Calculated properties

crystal & space group & system & functional & remark & result \\
\hline
HfZrO$_{4}$ (HZO) & Cmmm & hafnium-site cobalt (Co$_{Hf}$) & HSE06 & less sure for a partly filled d or f shell; a charge may not be stable; the host's gap may be too narrow; this method missed its lab check & (3-/2-) CTL above the VBM 5.33 eV; (3-/2-) CTL below the CBM 0.03 eV \\
Si (silicon) & - & bismuth-carbon pair (Bi$_{Si}$–C$_{Si}$), μ$_{tot}$(q = +1) = 0 μB, μ$_{tot}$(q = 0) = 1 μB & DD-r2SCAN & - & (0/+) CTL above the VBM 0.68 eV; (0/+) CTL below the CBM 0.47 eV \\
tetragonal perovskite barium titanate & - & titanium-site vanadium & r2SCAN with HSE06 band edges & the perfect host is probably unstable at 0 K; less sure for a partly filled d or f shell; the host's gap is unsure; this method missed its lab check & (0/+) CTL above the VBM 2.30 eV; (0/+) CTL below the CBM 1.00 eV; (-/0) CTL above the VBM 2.57 eV; (-/0) CTL below the CBM 0.74 eV; (2-/-) CTL above the VBM 2.84 eV; (2-/-) CTL below the CBM 0.47 eV \\
CdTe (cadmium telluride) & - & cadmium-site scandium (Sc$_{Cd}$) & r2SCAN+rVV10 with HSE06 band edges + a hydrogenic model with r2SCAN's band mass & spin-orbit coupling matters here, and is left out; less sure for a partly filled d or f shell; this method missed its lab check & (0/+) CTL above the VBM 1.56 eV; (0/+) CTL below the CBM 0.01 eV \\
cubic yttrium oxide & Ia$\bar{3}$ & nitrogen-silicon pair (N$_{O}$–Si$_{Y}$), most stable geometry for each charge state & HSE06 & not checked against measurements & (0/+) CTL above the VBM 2.33 eV; d(E$_{T}$ − E$_{V}$)/dp, +1/0 level -12 meV/GPa; pressure coefficient of the (+1/0) transition level relative to the conduction band, as depth below the CBM 41 meV/GPa \\
Mg$_{3}$CdTe$_{4}$ & P$\bar{4}$3m & silver interstitial (Ag$_{i}$), ordered alloy & HSE06 & a lower state may be missing; the guest may have taken a host atom's site; spin-orbit coupling matters here, and is left out; less sure for a partly filled d or f shell; the host's gap may be too narrow; this method missed its lab check & (-/+) CTL above the VBM 2.49 eV; (-/+) CTL below the CBM 0.26 eV \\
Zn4SeS3 & P-43m & interstitial N, an ordered alloy & r2SCAN with HSE06 band edges & a lower state may be missing; the host's gap may be too narrow & (0/+) CTL above the VBM 1.01 eV; (0/+) CTL below the CBM 2.02 eV; (-/0) CTL above the VBM 2.09 eV; (-/0) CTL below the CBM 0.94 eV \\
ferroelectric LiNbO3 & R3c & interstitial Fe & r2SCAN with HSE06 band edges & a lower state may be missing; less sure for a partly filled d or f shell; a charge may not be stable; the host's gap is unsure; the guest may have taken a host atom's site & (2-/+) CTL above the VBM 4.73 eV; (2-/+) CTL below the CBM 0.30 eV \\
Ge$_{4}$Se$_{3}$S & P$\bar{1}$ & germanium-site cobalt (Co$_{Ge}$), chemically ordered alloy, 2i lattice site, coordination shell of 1 S and 2 Se with mean radius 2.53 Å & r2SCAN+rVV10 with HSE06 band edges & less sure for a partly filled d or f shell; this method missed its lab check & (-/0) CTL above the VBM 0.64 eV; (-/0) CTL below the CBM 0.82 eV \\
alpha-quartz SiO2 & P3221 & Sn on Si's site next to interstitial H, net spin 1 μB at charge 0 and 0 μB at charge -1 & r²SCAN & it has rearranged away from the named sites; this method missed its lab check & (-/0) CTL above the VBM 3.58 eV; (-/0) CTL below the CBM 3.03 eV \\
MgZnO$_{2}$ & Pmc2$_{1}$ & ruthenium interstitial (Ru$_{i}$), ordered alloy & r2SCAN with HSE06 band edges & a lower state may be missing; less sure for a partly filled d or f shell; an unsure finite-size correction; the host's gap may be too narrow & (3+/4+) CTL above the VBM 0.47 eV; (3+/4+) CTL below the CBM 3.40 eV; (2+/3+) CTL above the VBM 1.17 eV; (2+/3+) CTL below the CBM 2.70 eV \\
cubic ceria & - & cerium-site rhodium (Rh$_{Ce}$) & DD-RSH-CAM & less sure for a partly filled d or f shell; r2SCAN misplaces the host's 4f levels; a charge may not be stable & (5+/6+) CTL above the VBM 1.24 eV; (5+/6+) CTL below the CBM 3.89 eV; (4+/5+) CTL above the VBM 1.35 eV; (4+/5+) CTL below the CBM 3.79 eV \\
stibnite antimony trisulfide & Pnma & nickel interstitial (Ni$_{i}$) & r2SCAN+rVV10 with HSE06 band edges & a lower state may be missing; less sure for a partly filled d or f shell & (0/+) CTL above the VBM 0.94 eV; (0/+) CTL below the CBM 0.89 eV; (2-/0) CTL above the VBM 1.28 eV; (2-/0) CTL below the CBM 0.54 eV \\
C substituting for an outer N atom in free-standing monolayer MoSi$_{2}$N$_{4}$ & - & - & rev-vdW-DF2 & a shallow level, mostly set by the cell's size; depends on the cell's size; such values missed their lab check & (-/0) CTL above the VBM 0.39 eV; (-/0) CTL below the CBM 1.37 eV; ε(0/-1) vs. vacuum -5.19 eV \\
rutile (titanium dioxide) & - & titanium-site iridium (Ir$_{Ti}$), μ$_{tot}$(q = +1) = 2 μB, μ$_{tot}$(q = 0) = 1 μB & HSE06 & depends on the cell's size & (0/+) CTL above the VBM 1.55 eV; (0/+) CTL below the CBM 1.87 eV \\
additional Ta atom in organosilicate glass (SiCOH) with a 25% fraction of CH$_{2}$ bridging groups & - & averaged over the lowest-energy site in each cell & r²SCAN & not checked against measurements; the glass is a bond-switching model & (2+/3+) CTL above the VBM 0.17 eV; (+/2+) CTL above the VBM 0.82 eV; (0/+) CTL above the VBM 2.66 eV \\